otherwise H-covered Si(111), gain peak (mostly the B-H stretch of BH3 bonded to Si; the lower in wavenumber of 2 such) in the infrared difference spectrum (after less before, reacting groups only, field normal to the surface, 20 cm-1 line width) of the step B2H6(g) → BH3* + BH3(g) (at two neighbouring top atoms (bare Si and bare Si)), 1.2 nm² cell | r²SCAN+rVV10 (remark: the product may have lower forms) | harmonic frequency 2235 cm-1
OH-terminated amorphous SiO<sub>2</sub> (4.1 OH nm⁻²), band of the O-H stretch of hydrogen-bonded OH bonded to Si (the 2nd highest in wavenumber of 3 such; one mode per cell) at the reacting site before the step O-H* + (O)2Hf(NEtMe)2* → (O)3Hf(NEtMe)* + HNEtMe (earlier: Hf(NEtMe)4 binds at O-H and loses NEtMe as HNEtMe, then the grafted group loses NEtMe as HNEtMe to another O-H), cell area 1.5 nm² | rev-vdW-DF2 (remark: such values missed their lab check in r2SCAN+rVV10; one small patch, and a learned potential made the glass) | harmonic frequency 3442 cm-1
β-Si<sub>3</sub>N<sub>4</sub>(0001) covered with NH<sub>2</sub> (6.0 nm⁻²) and NH (6.0 nm⁻²), gain peak (mostly the N-H stretch of hydrogen-bonded NH2 bonded to Si; the higher in wavenumber of 2 such) in the infrared difference spectrum (after less before, reacting groups only, field normal to the surface, 20 cm-1 line width) of the step N-HfCl(NH2)2* + NH3 → N-Hf(NH2)3* + HCl (earlier: HfCl4 binds at N-H and loses Cl as HCl, then NH3 replaces the grafted group's Cl with NH2, releasing HCl (twice)), cell area 1.5 nm² | r²SCAN+rVV10 (remark: such values missed their lab check in r2SCAN+rVV10; the product may have lower forms) | harmonic frequency 3338 cm-1
hexagonal La2O3 (space group P-3m1), Si on La's site, charge -1, Cs symmetry, local vibrational mode: the 2nd highest of 2 | HSE06 at r²SCAN's lattice (remark: its lab check passed, but had no case like this; the structure may be metastable in r2SCAN) | harmonic vibrational frequency 669 cm-1
pristine Mo(110) slab, band of the symmetric C-H stretch of CH3 bonded to Al (one mode per cell) at the reacting site after the step AlMe3 → AlMe2* + Me*, cell area 1.1 nm² | rev-vdW-DF2 (remark: such values missed their lab check in r2SCAN+rVV10; the product may have lower forms) | harmonic frequency 2919 cm-1
pristine Ir(111) slab, band of the Ir-H stretch of IrH bonded to 9 Ir (one mode per cell) at the reacting site before the step Me* + H* → CH4 (earlier: CH4 dissociates at a bond to H), cell area 1.0 nm² | rev-vdW-DF2 (remark: such values missed their lab check in r2SCAN+rVV10) | harmonic frequency 2137 cm-1
α-Al<sub>2</sub>O<sub>3</sub>(0001) (hydroxylated, bridging OH: 15.3 nm⁻²), band of the symmetric Mo-F stretch of F bonded to Mo (one mode per cell) at the reacting site after the step O-MoF5* + H2O → O-MoF4(OH)* + HF (earlier: MoF6 binds at O-H and loses F as HF), cell area 1.4 nm² | r²SCAN+rVV10 (remark: such values missed their lab check in r2SCAN+rVV10; the product may have lower forms; less sure, as it couples to atoms that were held) | harmonic frequency 630 cm-1
ordered Hf<sub>0.5</sub>Zr<sub>0.5</sub>O<sub>2</sub> (space group Pc), La replacing Hf adjacent to a H interstitial defect (La<sub>Hf</sub>–H<sub>i</sub>), polar orthorhombic phase, Hf and Zr in alternate (001) planes, charge -2, C1 symmetry, local vibrational mode: the 3rd highest of 3 | PBEsol at r²SCAN's lattice | harmonic vibrational frequency 1118 cm-1
adsorbate-free (-111) face of monoclinic-phase ZrO<sub>2</sub>, band of the C-H stretch of CH3 bonded to N (the lower in wavenumber of 2 such; one mode per cell) at the reacting site after the step SiMe3(NMe2) → SiMe3* + NMe2*, cell area 1.3 nm² | rev-vdW-DF2 (remark: such values missed their lab check in r2SCAN+rVV10; the product may have lower forms) | harmonic frequency 2691 cm-1
bare Ru(0001), band of the antisymmetric deformation of CH3 bonded to three Ru (2 modes per cell) at the reacting site after the step OMe* → O* + CH3* (earlier: OMe is adsorbed alone), 1.0 nm² cell | rev-vdW-DF2 (remark: such values missed their lab check in r2SCAN+rVV10; the product may have lower forms) | intensity-weighted mean harmonic frequency 1278 cm-1
uncovered GaN(10-10), band of the antisymmetric Ga-N stretch of N bonded to three Ga and Hf (mixed with the motion of the slab's own bonds; Ga-N stretch of N bonded to three Ga and Hf; the 2nd highest in wavenumber of 3 such; 2 modes per cell) at the reacting site after the step HfCl4 → HfCl3* + Cl*, cell area 1.0 nm² | r²SCAN+rVV10 (remark: the product may have lower forms) | intensity-weighted mean harmonic frequency 622 cm-1
OH-terminated amorphous InGaZnO<sub>4</sub> (6.9 OH nm⁻²), band of the Ga-O stretch of O bonded to Ga and Si (mixed with the antisymmetric Si-Cl stretch of Cl bonded to Si; one mode per cell) at the reacting site before the step O-H* + O-Si(SiCl3)Cl2* → (O)2Si(SiCl3)Cl* + HCl (earlier: Si2Cl6 binds at O-H and loses Cl as HCl; SiCl3 = trichlorosilyl), cell area 1.2 nm² | rev-vdW-DF2 (remark: such values missed their lab check in r2SCAN+rVV10; one small patch, and a learned potential made the glass) | harmonic frequency 559 cm-1
2H-MoS2 (space group P63/mmc), Cl on S's site next to N on S's site, 2H polytype, at the measured lattice, charge 0, C3v symmetry, local vibrational mode: the highest of 3, 2-fold degenerate | HSE | harmonic vibrational frequency 595 cm-1